Computed values

MgO, B_{Mg}-Na_{Mg} complex, charge -1, spin 1/2, about Cs symmetry, nucleus: Mg with 6 O at 2.05 to 2.13 Å and 1 B at 2.53 Å, 2.53 Å from the atom with the most spin, mean of 2 alike; r2SCAN on HSE06 geometries; ²⁵Mg quadrupolar coupling constant CQ -1.57 MHz; Voronoi spin population of the atom 0.007 electrons